Computed values

When an O vacancy with added H near the interface of Si4O5N2 on Si(001) (0.3 Å into the amorphous Si4O5N2 from interface 1) is calculated with HSE06 (remark: one site in one model; not checked against measurements), the binding energy (positive if bound) relative to interstitial H 4.3 Å into the amorphous Si4O5N2 (Fermi level at the VBM of Si) is 0.90 eV and the binding energy (positive if bound) relative to interstitial H 4.3 Å into the amorphous Si4O5N2 (Fermi level at mid-gap of Si) is 0.90 eV.